Simulation summary

Au$_{6}$Zn$_{8}$Ga (R$\bar{3}$, no. 148) was studied in r²SCAN, where its mean Bader charge (Au) equals -0.84 e, its mean Bader charge (Zn) equals 0.55 e and its mean Bader charge (Ga) equals 0.65 e.

Co$_{4}$PtIn$_{5}$ (P4/mmm, no. 123) was studied in r²SCAN, where its states at the Fermi level equals 0.44 per eV per atom.

Within r²SCAN+rVV10, C7H8O2S (P-1) is found to have a mean Bader charge (C) of 0.22 e, a mean Bader charge (H) of 0.07 e, a mean Bader charge (O) of -1.19 e and a mean Bader charge (S) of 0.28 e.

LaNI (C2/m, no. 12) was studied in r²SCAN+rVV10, where its hole mass (along a) equals 0.34 m_e, its hole mass (along b) equals 2.2 m_e and its hole mass (normal to the ab plane) equals 18 m_e.

Within r²SCAN, V6RhGe (Pm-3) is found to have a mean Bader basin volume (V) of 11.3 Å³, a mean Bader basin volume (Rh) of 20.3 Å³ and a mean Bader basin volume (Ge) of 18.4 Å³.

Within HSE06, K2CrOF5 (Cmcm) is found to have a calculated least direct gap of 4.16 eV.

MoOCl4 (P-1) was studied in r²SCAN+rVV10, where its nearest neighbours (Mo–O) equals 1.65 Å and its nearest neighbours (Mo–Cl) equals 2.27 Å.

ordered ZnGa$_{0.5}$Al$_{4.5}$ (P4/mmm, no. 123) was studied in r²SCAN, where its plasma frequency equals 10.77 eV, its rms Fermi velocity equals 14.8 ×10⁵ m/s, its resistivity times mean free path equals 6.53 ×10⁻¹⁶ Ω m², its lowest plasma frequency equals 10.41 eV, its highest plasma frequency equals 10.95 eV and its resistivity times mean free path along best axis equals 6.30 ×10⁻¹⁶ Ω m².

Fe$_{2}$NiPd$_{9}$ (P4/mmm, no. 123) was studied in r²SCAN, where its volume equals 14.3 Å³ per atom.

Within r²SCAN+rVV10, PS$_{2}$F (Pnna, no. 52) is found to have a distance to the next valence band of 0.06 eV.

LiRhIn$_{2}$ (Fm$\bar{3}$m, no. 225) was studied in r²SCAN, where its mean Bader basin volume (Li) equals 3.4 Å³, its mean Bader basin volume (Rh) equals 22.4 Å³ and its mean Bader basin volume (In) equals 20.8 Å³.

RaSeF (C2/m, no. 12) was studied in r²SCAN+rVV10, where its field gradient Vzz (Ra) equals 15.6 ×10²¹ V/m², its field gradient's asymmetry (Ra) equals 0.58, its field gradient Vzz (Se) equals 61.4 ×10²¹ V/m², its field gradient's asymmetry (Se) equals 0.09, its field gradient Vzz (F) equals -0.53 ×10²¹ V/m² and its field gradient's asymmetry (F) equals 0.27.

Ni$_{2}$Pt$_{8}$Au (C2/m, no. 12) was studied in r²SCAN, where its formation energy equals -0.04 eV per atom.

Within r²SCAN, MgAg$_{2}$In (P6$_{3}$/mmc, no. 194) is found to have a plasma frequency of 6.71 eV, a rms Fermi velocity of 11.4 ×10⁵ m/s, a resistivity times mean free path of 13.0 ×10⁻¹⁶ Ω m², a lowest plasma frequency of 5.15 eV, a highest plasma frequency of 7.37 eV and a resistivity times mean free path along best axis of 11.2 ×10⁻¹⁶ Ω m².

Within HSE06, RbK(OH)Br (P2$_{1}$/m, no. 11) is found to have a calculated least direct gap of 5.12 eV and a calculated band gap with spin-orbit coupling of 5.11 eV.

gamma-PdCl2 (P21/c) was studied in r²SCAN+rVV10, where its bulk over shear modulus equals 2.08, its longitudinal sound speed equals 3.20 km/s, its transverse sound speed equals 1.73 km/s, its mean sound speed equals 1.93 km/s, its Debye temperature equals 206 K and its minimum lattice thermal conductivity equals 0.48 W/(m K).